Simulation summary

compound, case, theory, remark, result
fcc Co(111), -, RPBE, -, d-band centre of top-layer Co with respect to EF -1.34 eV
monoclinic hafnium oxide, "Se incorporated on the O sublattice (SeO), on the O site with 3 Hf neighbours at a mean 2.08 Å, net spin 0 μB at charge +2 and 1 μB at charge +1", HSE06, it has rearranged away from the named sites; one charge is never the lowest (negative U); the host also self-traps holes; such values missed their lab check, 0 K emission peak width (FWHM) for capture of a VBM hole by the +1 charge state 0.50 eV
gas-phase dissociative electron attachment e⁻ + AlCl(OtBu) → AlCl⁻ + OtBu, -, B2GP-PLYP-D3(BJ)//ωB97X-D3(BJ), not checked against measurements, thermochemical threshold Eth(0 K) 2.92 eV
wurtzite AlN co-doped with Mg (8.33% of cation sites) and Si (8.33% of cation sites), "(0001) film at 0% biaxial strain, one quasi-random Al40Mg4Si4N48 cell", r2SCAN+rVV10, not checked against measurements, "κ⊥ (static, perpendicular to c, fixed strain) 7.94; κ33 (static, fixed strain) 9.31"
wurtzite GaN doped with 50% Sc on the cation sites, "stress-free, one quasi-random Ga24Sc24N48 cell, single domain", LDA, the same calculation in r2SCAN+rVV10 missed its lab check, "piezoelectric modulus d33 67.7 pm/V; piezoelectric modulus d31 -23.0 pm/V; piezoelectric modulus d15 -2.5 pm/V; clamped-film piezoelectric coefficient d33,f along c 22.26 pm/V"
OH⁻-mediated Si–O bond scission in aqueous Si(OH)3-OZr(OH)3 (a molecular model of zirconium silicate), "3 further explicit waters, etchant at 1 mol/L, associative path", LC-ωPBE-D3(BJ)/SMD//B3LYP-D4, "this method missed its lab check; the change with temperature is unreliable; the metal has fewer neighbors than in many solids, so may react far more easily than its film; the metal may hold too few waters; forms with a further bridge, which can be much lower, were left out", log10(k_Eyring/s⁻¹) per bond at 80 °C with 1 mol/L etchant 1.4
the gas-phase ion-pair formation e⁻ + Mo(O)H → MoH⁺ + O⁻ + e⁻, -, ωB97M-V//ωB97X-D3(BJ), "not checked against measurements; unsure, as CCSD(T) disagrees", thermochemical threshold Eth(0 K) 11.81 eV
"interstitial H near the interface of SiO2 with the polar 4H-SiC faces, (0001) and (000-1)", "1.6 Å into the amorphous SiO2 from interface 1, the Si face, (0001), of 4H-SiC against SiO2, bonded to 1 O at charge +1, bonded to 1 Si at charge -1", HSE06, "one site in one model; a metastable level; the H stays a proton, with its electrons on the stack's own atoms; its depth differs with its charge; this method missed its lab check; includes rebonding", ΔQ (0/-1) 5.9 amu^½ Å
gaseous HfCp⁻, "triplet, anion of: (cyclopentadienyl)hafnium", r2SCAN-D4//ωB97X-D3(BJ), more diffuse functions might bind the anion more, ΔE(triplet → singlet) excluding zero-point energy 0.36 eV
coordination change in water from six-coordinate octahedral [InF2(OH)(H2O)3] to five-coordinate trigonal bipyramidal [InF2(OH)(H2O)2] (both in the singlet state), balanced by liquid water, r2SCAN-D4/SMD//B3LYP-D4 with no outer waters, not checked against measurements, "standard Gibbs energy change (ΔG°, 25 °C) 13.6 kJ/mol"
4H-silicon carbide, "Se incorporated on the C sublattice (SeC), 4H polytype, hexagonal (h) C site, neutral", PBEsol, "from a small supercell, whose images affect the defect strongly", d(Se–Si) for the 3 closest Si atoms 2.24 Å; harmonic selenium–silicon stretch constant for the 3 closest silicon atoms 10.8 eV/Å²; separation between selenium and its 4th closest neighboring silicon atom 2.41 Å; spring constant along the line from selenium to the 4th closest silicon atom 4.3 eV/Å²
O at the Σ19 (331)[1-10] symmetric tilt grain boundary in fcc Cu, "interstitial, 0.9 solute atoms per nm²", r2SCAN, -, "smallest distance between an oxygen atom and any copper atom 2.01 Å; QTAIM (Bader) atomic charge of the O solute -1.11 e; grain boundary expansion relative to the clean boundary, measured along the boundary normal 0.05 Å"